At the optB88-vdW//r2SCAN+rVV10 level, diethylzinc adsorbed on a full inhibitor layer of butanethiol (bound by BuSH + OH* → C4H9S* + H2O; 3.3 per nm²), less one molecule per cell, on amorphous HfO2 with 6.7 OH per nm² (1.19 nm² cell) (remark: not checked against measurements; one patch of a glass that a learned potential made) shows a molecular adsorption energy (negative if bound) of -0.79 eV.